Calculations on Mg on Al's site next to Zn on Al's site in wurtzite AlN [P63mc] (charge +1, spin 3/2, about C1 symmetry, nucleus: Al with 4 N at 1.87 to 1.91 Å, 1.91 Å from the atom with the most spin) with DFT-HSE06 (remark: the ground state is unsure; the isotropic part lacks core polarization) yield a ²⁷Al isotropic hyperfine coupling constant of -8.16 MHz and a ²⁷Al anisotropic hyperfine constant b (A∥ = a + 2b) of 0.42 MHz.

Calculations on Cl on O's site next to Y on Al's site in α-Al2O3 [R-3c] (charge 0, spin 1/2, about C1 symmetry, nucleus: Al with 5 O at 1.78 to 2.03 Å and 1 Cl at 2.12 Å, 4.15 Å from the atom with the most spin) with r2SCAN on HSE06 geometries (remark: this charge is never the stable one; the isotropic part lacks core polarization) yield a ²⁷Al isotropic hyperfine coupling constant of 194 MHz and a ²⁷Al anisotropic hyperfine constant b (A∥ = a + 2b) of 4.91 MHz.